Computed values

Within PBEsol, Sc2WMo (P4mm) is found to have an E_f of 0.05 eV atom⁻¹.
TaWN2 (Pmc21) was studied in r2SCAN, where its crystallographic density Dx equals 13.26 g/cm3, its mean nearest-neighbour distance equals 2.009 Å, its cell parameter a equals 2.999 Å, its lattice parameter b equals 5.741 Å, its lattice parameter c equals 5.713 Å and its average W-site bond length (4 nearest neighbors) equals 2.031 Å.
La2SnSe4 (C2/m) was studied in r2SCAN+D3(BJ)-ATM (remark: doubtful: it includes the strain energy of another functional's geometry), where its E_f equals -1.69 eV atom⁻¹.
Within r2SCAN, CuAl7 (Fm-3m) (on the lattice of AgAl7) is found to have an electron-phonon coupling constant λ of 0.503 and an electron MFP at 300 K of 11.49 nm.